DFT results

amorphous SiO2 with 4.1 OH per nm², reaction O-H* + Hf(NEtMe)4 → O-Hf(NEtMe)3* + HNEtMe (first ligand exchange), 1.45 nm² cell by rev-vdW-DF2//r²SCAN+rVV10 (remark: r2SCAN+rVV10 missed its lab check on barriers; a barrierless path may exist; a lower path may exist; one patch of a glass that a learned potential made) => activation barrier (from the adsorbed state) 0.12 eV, transition-state energy (relative to the separated reactants) -1.19 eV, reverse barrier (from the adsorbed products) 0.96 eV, overall barrier (largest rise from any state to a later one, desorption included) 0.19 eV
otherwise H-covered Si(001)-2×1 with rebonded SB steps, reaction SiH3Cl(g) → SiH3* + Cl* (dissociative adsorption) at two neighbouring rebonded atoms at a step's foot (bare Si and bare Si), 4.73 nm² cell by HSE06-D3(BJ)//r²SCAN+rVV10 (remark: r2SCAN+rVV10 missed its lab check on barriers) => activation barrier (from the adsorbed state) 0.10 eV, transition-state energy (relative to the separated reactants) -0.32 eV, reverse barrier 2.40 eV, overall barrier (largest rise from any state to a later one) 0.10 eV